First-principles data

Ta(110) coating on TaN-terminated Ta2N(−12−11) (ε-Fe2N structure) by r²SCAN+rVV10 -> work of separation 4.50 J/m², work of adhesion (at most twice the metal's surface energy) 4.50 J/m², contact angle 55.0 degrees, spacing 2.26 Å
monoclinic NbSb2(10-1) on top of trigonal HfSe2(0001) by r²SCAN+rVV10 (remark: this method failed a lab check: work of separation) -> work of separation 0.279 J/m²